DFT-PBEsol run on SrCo2GeP (space group I4mm), (100)-oriented surface, t_film = 3.8 Å finished: E_vac − EF = 4.41 eV
DFT (LDA) run on Mg3Zn18S9P2Te10 (space group Cm), well-separated dopants finished: calculated widest DOS gap near the Fermi level EF = 0.794 eV, calculated occupied-unoccupied gap = 0.000 eV
PET-OMAD-S (machine-learned potential) run on Ti2MoCu (space group Fm-3m) finished: bulk elastic modulus = 158 GPa
optB88-vdW run on Sr3TiFe2O9 (space group P-3m1), neutral strontium vacancy (site 1 of 2), 45-atom supercell, elemental reference states (remark: doubtful: it includes the strain energy of another functional's geometry) finished: E_form = 8.75 eV
DFT-HSE06 run on Ta6WC7 (space group C2/m), (001) surface, 13.9 Å film finished: calculated band gap = 0.00 eV
PET-OMat-S+D3(BJ) (machine-learned potential) run on Sb2SSe2 (space group R-3m), nanosheet, 1 monolayer finished: cleavage energy Ecl = 0.33 J/m2
HLE17 run on TiAgAl2 (space group I-4m2) finished: average DOS within approximately ±0.2 eV of the Fermi level = 0.891 states/eV per atom, mean Fermi velocity ⟨vF⟩ = 3.252 10⁵ m/s
DFT-r2SCAN run on CoB (space group Pnma) finished: enthalpy of formation = -0.30 eV atom⁻¹